{"compound": "monoclinic K3NaZn2Sn2", "space_group": "#6", "system": "cesium-for-potassium substitution (site 3 of 3), 1/12 substitution", "method": "HSE06", "theoretical widest gap near the Fermi level [eV]": 0.526, "theoretical gap between filled and empty levels [eV]": 0.526}
{"compound": "monoclinic Fe2P2O7", "space_group": "#12", "method": "r²SCAN", "theoretical band gap [eV]": 0.3}
{"compound": "monoclinic Li5C9PO10", "space_group": "#8", "system": "distant dopant pair", "method": "rMS-RPBEl", "theoretical widest gap near the Fermi level [eV]": 2.062, "theoretical gap between filled and empty levels [eV]": 2.062}
{"compound": "tetragonal Sn8GeSi7", "space_group": "#81", "system": "neutral tin monovacancy (site 1 of 4), 32-atom simulation cell", "method": "r²SCAN", "theoretical gap between filled and empty levels [eV]": 0.000}
{"compound": "TaNbSi", "system": "film with its surfaces parallel to the (110) planes, ~9 Å thick ({112} of the parent tetragonal lattice)", "method": "AM05", "density of states within about 0.2 eV of the Fermi level [states/eV per atom]": 0.741}
{"compound": "tetragonal CrPd2Au", "space_group": "#123", "system": "tungsten-for-chromium substitution, 1/8 substitution", "method": "MACE-MPA-0 (machine-learned potential)", "substitution energy [eV]": 0.7}
{"compound": "monoclinic SrZrAs2O8", "space_group": "#12", "method": "r²SCAN", "shear modulus (Hill average) [GPa]": 36.27, "Young's modulus (Hill average) [GPa]": 89.40, "Poisson's ratio (Hill average)": 0.232, "longitudinal speed of sound in a polycrystal [km/s]": 4.968, "transverse speed of sound in a polycrystal [km/s]": 2.933, "elastic Debye temperature [K]": 392.4}
{"compound": "La3ScNi8", "space_group": "Cm", "system": "neutral La vacancy (next to 1 La, 12 Ni and 3 Sc), 36-atom cell", "method": "HSE06", "density of states within about 0.4 eV of the Fermi level [states/eV per atom]": 0.423}
{"compound": "tetragonal SrCa3Zr4O12", "space_group": "#111", "method": "MACE-MPA-0+D3(BJ) (machine-learned potential)", "volume [Å³/atom]": 14}
{"compound": "tetragonal LaYGa2(110)", "space_group": "#123", "system": "t_film = 15.3 Å", "method": "optPBE-vdW", "theoretical band gap [eV]": 0.0}
{"compound": "tetragonal Cu2MoSe4", "space_group": "#121", "system": "neutral copper monovacancy, 35-atom simulation cell", "method": "EV93", "theoretical widest gap near the Fermi level [eV]": 0.957, "theoretical gap between filled and empty levels [eV]": 0.000}
{"compound": "SbAsO3", "system": "neutral antisite arsenic on the antimony sublattice in a sheet, 30-atom simulation cell", "method": "r²SCAN+D3(BJ)-ATM", "theoretical widest gap near the Fermi level [eV]": 4.542, "theoretical gap between filled and empty levels [eV]": 4.542}
{"compound": "InGaAl4N2P4", "space_group": "Cm", "method": "r²SCAN", "longitudinal speed of sound in a polycrystal [km/s]": 7.271, "transverse speed of sound in a polycrystal [km/s]": 4.109, "elastic Debye temperature [K]": 524.0}
{"compound": "Sr2CaAl9", "space_group": "R-3m", "system": "Ba substituting for Sr, 1 in 8", "method": "HSE06", "density of states within about 0.4 eV of the Fermi level [states/eV per atom]": 0.339}
{"compound": "MnFeCo3NiPd2", "space_group": "C2/m", "method": "PBEsol", "volume [Å³/atom]": 12}
{"compound": "cubic Cu6CrO8", "space_group": "#225", "system": "neutral fluorine in an interstitial position, supercell size: 30 atoms, reference: pure elements", "method": "OFR2", "remark": "doubtful: it includes the strain energy of another functional's geometry", "formation energy [eV]": -2.5}